Simulation summary

## bare TiN (100) substrate, N atom (bonded to 3 H, and to Ti of the surface) of intact adsorbed NH3, coverage 0.86 per nm²
r²SCAN ΔSCF on r²SCAN+rVV10 geometries results
remark: its lab check passed, but had no case like this
core-level N 1s binding energy (from the Fermi level, calibrated to one measured line): 400.80 eV
core-level N 1s binding-energy shift (relative to the substrate's own line): 3.59 eV
initial-state part of the N 1s shift (relative to the substrate's own line): 1.84 eV
final-state (screening) part of the N 1s shift (relative to the substrate's own line): 1.75 eV